Computed values

- ScAg2, (100) film, ~7 Å thick, outermost Ag replaced by Au: DFT (PBEsol) DOS near EF (about ±0.2 eV) 0.762 states/eV per atom
- Cd6S5Se [P3m1]: PBEsol+D3 (remark: doubtful: it includes the strain energy of another functional's geometry) ΔHf -0.7 eV per atom
- layered perovskite KLaTiO4 (100) surface, 5.7-Å-thick slab: DFT-LDA E_vac − E_VBM 4.6 eV
- In6N5P [P3m1], neutral vacant nitrogen site (VN) (site 3 of 5), 36-site supercell: DFT (PBEsol) DOS near EF (about ±0.4 eV) 0.130 states/eV per atom
- Mg2Hg2S3Se (11-20) surface [R3m], 4.2-Å-thick slab: PBE+D3(BJ) (remark: doubtful: it includes the strain energy of another functional's geometry) surface energy per unit area 0.4 J/m^2
- fluorite CdF2: HSE06@PBE calculated E_gap 4.9 eV; vs experimental value: band gap = 8.0 eV (approximate)
- ordered In0.5Ga0.5Se [C2/m]: PBE+D3(BJ) compression modulus 29 GPa
- HfNF [F-43m], (110) surface, 16.3 Å film: r2SCAN meta-GGA electron affinity 1.6 eV